Simulation summary

Q: What does r2SCAN give for Ni₂Co₃Fe₃ (space group R-3m, rhombohedral)?
A: The largest site-resolved magnetic moment is 3.08 μ_B, the spontaneous magnetization is 2.07 T, the abs((N_↑ − N_↓)/(N_↑ + N_↓)) at EF is 60 % and the E(lowest non-FM order) − E(FM) is 164 meV per magnetic atom.

Task: estimate the r2SCAN result for TiBaSb (space group P4/nmm, tetragonal).
Answer: largest site-resolved magnetic moment 1.04 μ_B, spontaneous magnetization 0.10 T, abs((N_↑ − N_↓)/(N_↑ + N_↓)) at EF 11 % and E(lowest non-FM order) − E(FM) 37 meV per magnetic atom

Task: estimate the PBEsol result for AuY₄N₃ (space group R-3m, rhombohedral) (remark: the magnetic order is undecided).
Answer: largest site-resolved magnetic moment 0.08 μ_B, spontaneous magnetization 0.07 T and abs((N_↑ − N_↓)/(N_↑ + N_↓)) at EF 21 %

Task: estimate the r²SCAN+U result for LiCr(SeO3)2 (space group P3) (remark: the magnetic order is undecided).
Answer: largest site-resolved magnetic moment 2.43 μ_B, spontaneous magnetization 0.09 T and E(lowest non-FM order) − E(FM) -2 meV per magnetic atom

Task: estimate the r2SCAN result for V₅Ge₃ (space group I4/mcm, tetragonal).
Answer: largest site-resolved magnetic moment 1.05 μ_B, spontaneous magnetization 0.00 T, abs((N_↑ − N_↓)/(N_↑ + N_↓)) at EF 0.00 % and E(lowest non-FM order) − E(FM) -20 meV per magnetic atom

Task: estimate the r2SCAN result for Pt₂MgO₄ (space group P4₂/mmc, tetragonal).
Answer: largest site-resolved magnetic moment 0.14 μ_B, spontaneous magnetization 0.10 T, abs((N_↑ − N_↓)/(N_↑ + N_↓)) at EF 52 % and E(lowest non-FM order) − E(FM) 6 meV per magnetic atom

Task: estimate the r²SCAN+U result for NiKO₂ (space group P-3m1, trigonal) (remark: the magnetic order is undecided).
Answer: largest site-resolved magnetic moment 0.82 μ_B, spontaneous magnetization 0.18 T and E(lowest non-FM order) − E(FM) -0.5 meV per magnetic atom

Q: What does r2SCAN give for Ta₄C₃S₂ (space group P3m1, trigonal) (remark: the magnetic order is undecided)?
A: The largest site-resolved magnetic moment is 0.24 μ_B, the spontaneous magnetization is 0.03 T and the abs((N_↑ − N_↓)/(N_↑ + N_↓)) at EF is 11 %.

Q: What does r2SCAN give for Cr3SiB4 (space group Pmmm)?
A: The largest site-resolved magnetic moment is 1.62 μ_B, the spontaneous magnetization is 0.00 T, the abs((N_↑ − N_↓)/(N_↑ + N_↓)) at EF is 0.00 % and the E(lowest non-FM order) − E(FM) is -45 meV per magnetic atom.

Q: What does r2SCAN give for IrCoRe₃ (space group Cmcm, orthorhombic)?
A: The largest site-resolved magnetic moment is 1.48 μ_B, the spontaneous magnetization is 0.00 T, the abs((N_↑ − N_↓)/(N_↑ + N_↓)) at EF is 0.00 % and the E(lowest non-FM order) − E(FM) is -107 meV per magnetic atom.

Q: What does r²SCAN+U give for Pt₃NiO₄ (space group Cmmm, orthorhombic) (remark: the magnetic order is undecided)?
A: The largest site-resolved magnetic moment is 1.47 μ_B, the spontaneous magnetization is 0.18 T, the abs((N_↑ − N_↓)/(N_↑ + N_↓)) at EF is 41 % and the E(lowest non-FM order) − E(FM) is 3 meV per magnetic atom.

Q: What does r²SCAN+U give for MoF3 (space group R-3c)?
A: The largest site-resolved magnetic moment is 1.75 μ_B, the spontaneous magnetization is 0.00 T and the E(lowest non-FM order) − E(FM) is -12 meV per magnetic atom.
Experiment gives it an ordered moment of 3 μB (distorted ReO3 type, for Mo).